Calculated properties

amorphous multicomponent oxide with In, Ga and Zn cations in a mole ratio of 10:1:1, In atom (with a share of the trapped electrons; neighbours O at 2.11, 2.15, 2.15 and 2.17 Å; nearest metal In at 2.99 Å; 1.99 Å from the defect) at an O vacancy holding one H (charge -1; as H on metal; the missing O was bonded to 4 In; nearest metals In at 2.0 Å, In at 2.0 Å, In at 2.5 Å, In at 2.5 Å and Zn at 3.4 Å) by HSE06 on r²SCAN geometries (remark: such values missed their lab check, which had only other elements; a learned potential made the glass; it may ionize in a larger cell; metals trap two of the electrons, and in HSE06 such forms are almost never as stable as charge +1) -> quadrupole coupling C_Q of ¹¹⁵In -189 MHz, field-gradient asymmetry η 0.78
amorphous multicomponent oxide with In, Ga and Zn cations in a mole ratio of 3:1:1, In atom (bonded to 5 O; 3.17 Å from the defect) at interstitial H (charge -1; as H on metal; nearest metals In at 1.7 Å, Ga at 2.4 Å, Ga at 2.9 Å, In at 2.9 Å and In at 3.2 Å) by HSE06 on r²SCAN geometries (remark: such values missed their lab check, which had only other elements; a learned potential made the glass; usually not the lowest form at this charge) -> quadrupole coupling C_Q of ¹¹⁵In 176 MHz
amorphous multicomponent oxide with In, Ga and Zn cations in a mole ratio of 2:1:3, In atom (neighbours O at 2.08, 2.10, 2.15, 2.23, 2.25 and 2.43 Å; nearest metal Zn at 2.83 Å; 2.58 Å from the defect) at interstitial H (charge +1; as a hydroxyl; nearest metals In at 2.6 Å, Ga at 2.6 Å, In at 2.7 Å, In at 3.1 Å and In at 3.2 Å) by r2SCAN (remark: such values missed their lab check, which had only other elements; a learned potential made the glass; includes a lasting rearrangement of the glass) -> quadrupole coupling C_Q of ¹¹⁵In 253 MHz, field-gradient asymmetry η 0.59
amorphous In-Zn oxide (In:Zn = 2:1), In atom (with a share of the trapped electrons; neighbours O at 2.10, 2.10 and 2.34 Å; H at 2.39 Å; nearest metal In at 2.78 Å; 1.41 Å from the defect) at an O vacancy holding one H (charge -1; as H on metal; the missing O was bonded to 2 In and 1 Zn; nearest metals In at 1.4 Å, In at 2.0 Å, Zn at 3.1 Å, Zn at 3.2 Å and In at 3.7 Å) by r2SCAN (remark: such values missed their lab check, which had only other elements; a learned potential made the glass; metals trap two of the electrons, and in HSE06 such forms are almost never as stable as charge +1; includes a lasting rearrangement of the glass) -> quadrupole coupling C_Q of ¹¹⁵In 320 MHz, field-gradient asymmetry η 0.75